First-principles data

compound	system	functional	remark	Zr 3d5/2 binding energy (referenced to the vacuum level of the adsorbate-free surface, calibrated to one measured line) [eV]
hydroxylated (1̄11) face of monoclinic-phase HfO₂ bearing 2.3 terminal and 2.3 bridging OH groups per square nanometer	Zr atom (in C4H13N2OZr; bonded to O and 2 N, and to 2 O of the surface) of the adsorbed product of the step O-Zr(NMe2)3* + H2O → O-Zr(NMe2)2(OH)* + HNMe2 (earlier: Zr(NMe2)4 binds at O-H and loses NMe2 as HNMe2), coverage 0.76 per nm²	r2SCAN ΔSCF on r2SCAN+rVV10 geometries	its lab check passed, but had no case like this; its calibration, in a metal, may not carry over; the product may have lower forms; less sure for a transition metal in a compound	186.19